Task: estimate the DFT (r2SCAN) result for Zr₂Pd₂Cu in P4/mbm.
Answer: Vzz at the Zr nucleus -4.19 ×10²¹ V/m², EFG asymmetry parameter η at the Zr site 0.70, magnitude of the Zr quadrupole coupling constant 17.8 MHz, highest nuclear quadrupole resonance frequency of zirconium 4.96 MHz, Vzz at the Pd nucleus 10.9 ×10²¹ V/m² and EFG asymmetry parameter η at the Pd site 0.54

Task: estimate the r²SCAN+rVV10 result for CsAgPb₂Cl₇ in I-4m2.
Answer: average volume per atom 29.7 Å^3/atom

Task: estimate the r²SCAN+U result for K₂Fe(CO₃)₂ in C2/m.
Answer: largest local spin moment inside an integration sphere 3.49 Bohr magnetons

Task: estimate the DFT (r2SCAN) result for MgMn₂Ga₂ in P4/mbm.
Answer: ε″ (interband, 3 eV) 10 and ε″ (interband, 5 eV) 12

Q: What does DFT (r2SCAN) give for Zr₆IrAs₂ in P-62m?
A: The density of states at the Fermi level is 0.78 per eV per atom.

Task: estimate the r²SCAN+rVV10 result for C₁₇H₈Br₂F₄O₂ in P-1.
Answer: electron effective mass mn* (density of states) 3.9 mₑ, conduction-band effective DOS at 300 K 2e+20 cm⁻³, energy distance from the lowest conduction band to the next 0.02 eV, hole effective mass mh* 7.7 mₑ, density of states effective mass of holes 6.0 mₑ and Nv at 300 K 3.7e+20 cm⁻³

Task: estimate the DFT (r2SCAN) result for TaVGe₄ in C2/m.
Answer: real part of the dielectric function at 633 nm 9.2 and Im(ε) at 633 nm 24

Task: estimate the DFT (r2SCAN) result for Ca₃ZnAl₄ in Pmmn.
Answer: maximum ρλ over the transport axes 71.9 ×10⁻¹⁶ Ω m²

Task: estimate the hybrid DFT (HSE06) result for Li7OsO6 in P1.
Answer: computed electronic band gap 2.83 eV

Task: estimate the DFT (r2SCAN) result for HfNi₁₅Sn₄ in P4/mmm.
Answer: ε″ (interband, 0.5 eV) 44, ε″ (interband, 0.75 eV) 67, ε″ (interband, 1 eV) 70, ε″ (interband, 1.25 eV) 64, ε″ (interband, 1.5 eV) 43 and ε″ (interband, 2 eV) 21

Task: estimate the DFT (r2SCAN) result for Pd₃Ge in Pnma.
Answer: ε″ (interband, 0.5 eV) 66, ε″ (interband, 0.75 eV) 63, ε″ (interband, 1 eV) 52, ε″ (interband, 1.25 eV) 39, ε″ (interband, 1.5 eV) 29 and ε″ (interband, 2 eV) 22

Task: estimate the hybrid DFT (HSE06) result for Cs₂(N₃)Br in P4/mbm.
Answer: computed electronic band gap 5.27 eV

Task: estimate the DFT (r2SCAN) result for NaGaCr₄S₈ in F-43m.
Answer: computed smallest direct gap 1.69 eV

Task: estimate the DFT (r2SCAN) result for RhZn2 in Pnma.
Answer: width of the hyperbolic region 0.00 eV and average interband ε₂ between 800 and 2500 nm 27

Q: What does r²SCAN+rVV10 give for the 121Sb Mössbauer spectrum of Cs2LiCdSb2 in Ibam?
A: The Sb Mössbauer shift δ (w.r.t. InSb) is 0.23 mm/s, the nuclear quadrupole coupling constant of antimony is 3.52 mm/s, the Vzz at the Sb nucleus is -8.03 ×10²¹ V/m² and the EFG asymmetry parameter η at the Sb site is 0.51.

Task: estimate the DFT (r2SCAN) result for BaFe2P2 in I4/mmm.
Answer: density of states at the Fermi level 0.13 per eV per atom